Calculated properties

aqueous [Cu(HS)(H2O)] (linear, singlet; ligand, in any protonation state: sulfide) was studied in ωB97M-V/SMD//B3LYP-D4 with no outer waters, where its Wiberg bond order from Cu to HS equals 0.47 and its Wiberg bond order between Cu and coordinated water equals 0.16.